## CaYRh2 (Cmmm)
WC results
computed energy gap: 0.00 eV

## HFeO₂ (#1)
MN15 results
computed energy gap: 5.13 eV

## CrAg₈ (#139)
HSE06 results
computed energy gap: 0.00 eV

## Zn₃Cd (#221)
N12-SX results
computed energy gap: 0.00 eV